Calculated properties

Task: estimate the r2SCAN+U result for monoclinic Na₂NiV₂O₄F₆·2H₂O (P2₁/c, No. 14).
Answer: convex hull distance ΔE_hull 0.0 meV/atom and mass per unit volume 3.20 g/cc

Task: estimate the r2SCAN shifted to the HSE06 gap result for RbVOF4 (P21/c).
Answer: direct absorption onset at α = 1 μm⁻¹ 5.49 eV, calculated offset of the absorption onset above the band gap 0.06 eV, direct absorption onset at α = 10 μm⁻¹ 6.27 eV, direct contribution to the absorption coefficient at 589 nm 0.00 per μm and ideal solar cell efficiency η (thickness L = 0.5 μm, direct absorption) 0.0 %

Task: estimate the r2SCAN+U result for triclinic CoSbP₂O₈ (P-1, No. 2).
Answer: convex hull distance ΔE_hull 60 meV/atom, mass per unit volume 4.12 g/cc and formation energy with SOC -2.041 eV/atom

Q: What does r2SCAN+rVV10 give for trigonal PdLi₂I₆ (P-31m, No. 162)?
A: The mean net atomic charge of Li from Bader analysis is 0.90 e, the mean net atomic charge of Pd from Bader analysis is 0.32 e and the mean net atomic charge of I from Bader analysis is -0.35 e.